First-principles data

Within r2SCAN, the (001) surface of SrCa₃Cu (No. 11) (terminated by Sr over Ca) is found to have a mean tensile surface stress (τ11 + τ22)/2 of 0.0 N/m.
The (101̄1) surface of Co₅Ni (No. 189) (terminated by a half-occupied layer of Co over Co, Co and Ni) was studied in r2SCAN, where its mean tensile surface stress (τ11 + τ22)/2 equals 1.4 N/m.
Within r2SCAN, the (110) surface of cubic dizirconium carbide (terminated by a half-occupied layer of C over Zr) is found to have a mean tensile surface stress (τ11 + τ22)/2 of 1.3 N/m.
The (100) surface of monoclinic WO2 (P21/c) (ending in O over W) was studied in r²SCAN+U, where its mean tensile surface stress (τ11 + τ22)/2 equals 5.4 N/m.
The (10-1) surface of Bi3SbTe6 (P21/m) (ending in Te over Bi) was studied in r²SCAN+rVV10, where its mean tensile surface stress (τ11 + τ22)/2 equals 0.1 N/m.
Within r2SCAN, the (100) surface of LaPd₃S₄ (No. 223) (terminated by a half-occupied layer of LaPd₂ over PdS₄) is found to have a mean tensile surface stress (τ11 + τ22)/2 of -0.1 N/m.
Within r2SCAN, the (100) surface of double perovskite Sr₂CoOsO₆ (No. 87) (terminated by a half-occupied layer of O over a half-occupied layer of O and Sr₂CoOsO₂) is found to have a mean tensile surface stress (τ11 + τ22)/2 of 0.4 N/m.
Within r2SCAN, the (101) surface of ZrWMo (No. 74) (terminated by a half-occupied layer of Mo over Zr) is found to have a mean tensile surface stress (τ11 + τ22)/2 of 2.0 N/m.
The (103) surface of HfCo2Si2 (I4/mmm) (ending in Co over Si) was studied in r2SCAN, where its mean tensile surface stress (τ11 + τ22)/2 equals 0.6 N/m.
Within r2SCAN, the (0001) surface of ScAl3 (R-3m) (ending in ScAl3 over ScAl3) is found to have a mean tensile surface stress (τ11 + τ22)/2 of 2.3 N/m.
The (101) surface of YMn2Si2 (I4/mmm) (ending in half a plane of Y over Mn) was studied in r2SCAN, where its mean tensile surface stress (τ11 + τ22)/2 equals -0.6 N/m.
Within r²SCAN+rVV10, the (0001) surface of NaDySe₂ (No. 166) (terminated by a half-occupied layer of Na over Se) (remark: 4f levels left out) is found to have a mean tensile surface stress (τ11 + τ22)/2 of -0.4 N/m.
Within r2SCAN, the (010) surface of ordered Cs₀.₇₅Na₀.₂₅Pb (No. 63) (terminated by Cs over 2 Pb) is found to have a mean tensile surface stress (τ11 + τ22)/2 of 0.3 N/m.
The (001) surface of Y₂Se₃ (diyttrium triselenide) (No. 70) (terminated by YSe₂ over Y₂Se₂) was studied in r²SCAN+rVV10, where its mean tensile surface stress (τ11 + τ22)/2 equals 0.0 N/m.
The (010) surface of HgIn₄Te₃ (No. 31) (terminated by 2 In over Hg) was studied in r²SCAN+rVV10, where its mean tensile surface stress (τ11 + τ22)/2 equals 0.2 N/m.
The (010) surface of Ba₃Ag₄Au₂ (No. 12) (terminated by Ba₃Ag₄Au₂ over Ba₃Ag₄Au₂) was studied in r2SCAN, where its mean tensile surface stress (τ11 + τ22)/2 equals 0.4 N/m.